First-principles data

[HSE06] Si₃N₄/GaN (polar faces), N atom (bonded to 1 H at 1.04 Å, 1 N at 1.52 Å and 2 Si at 1.93 to 1.96 Å; 1.5 Å from the defect's centre; 2.2 Å into the amorphous Si3N4 from the interface at the Ga face (0001) of GaN) at an N dangling bond (backed by two Si and one Ga) (charge +1; 1.4 Å into the amorphous Si3N4 from the interface at the Ga face (0001) of GaN) in a stack (remark: one small model of the interface): IAO atomic charge of nitrogen in the electronic ground state = -0.53 e